{"formula": "In2TiF6", "sg": "C2/m", "xc": "r²SCAN+U+rVV10", "basal spacing of the crystal [Å]": 6.42, "closest interlayer contact distance [Å]": 3.34}
{"formula": "C14H11CsO4", "sg": "C2/c", "xc": "r²SCAN+rVV10", "basal spacing of the crystal [Å]": 14.02, "closest interlayer contact distance [Å]": 2.40}
{"formula": "Ca2RhY", "sg": "Amm2, no. 38", "xc": "r²SCAN+rVV10", "basal spacing of the crystal [Å]": 8.27, "closest interlayer contact distance [Å]": 4.00}
{"formula": "C7H8KNO3", "sg": "P21/c, no. 14", "xc": "r²SCAN+rVV10", "basal spacing of the crystal [Å]": 14.48, "closest interlayer contact distance [Å]": 2.23}
{"formula": "IrPd3Te8", "sg": "C2/m, no. 12", "xc": "r²SCAN+rVV10", "basal spacing of the crystal [Å]": 5.23, "closest interlayer contact distance [Å]": 3.31}
{"formula": "Ca(NH3)(H5BN)2", "sg": "P21/c", "xc": "r²SCAN+rVV10", "basal spacing of the crystal [Å]": 8.96, "closest interlayer contact distance [Å]": 2.01}
{"formula": "Bi2PtSe2Sn2", "sg": "C2/m, no. 12", "xc": "r²SCAN+rVV10", "basal spacing of the crystal [Å]": 7.58, "closest interlayer contact distance [Å]": 3.46}
{"formula": "IrNb2S6", "sg": "C2/m, no. 12", "xc": "r²SCAN+rVV10", "basal spacing of the crystal [Å]": 5.92, "closest interlayer contact distance [Å]": 3.34}
{"formula": "IrNiSr6", "sg": "C2/m, no. 12", "xc": "r²SCAN+rVV10", "basal spacing of the crystal [Å]": 6.36, "closest interlayer contact distance [Å]": 4.36}
{"formula": "C12H8N2O4Zn", "sg": "Fdd2, no. 43", "xc": "r²SCAN+rVV10", "basal spacing of the crystal [Å]": 4.88, "closest interlayer contact distance [Å]": 2.30}
{"formula": "RhS6V2", "sg": "C2/m, no. 12", "xc": "r²SCAN+rVV10", "basal spacing of the crystal [Å]": 5.80, "closest interlayer contact distance [Å]": 3.33}
{"formula": "Br3Cl3INb3S", "sg": "P3m1, no. 156", "xc": "r²SCAN+rVV10", "basal spacing of the crystal [Å]": 6.28, "closest interlayer contact distance [Å]": 3.59}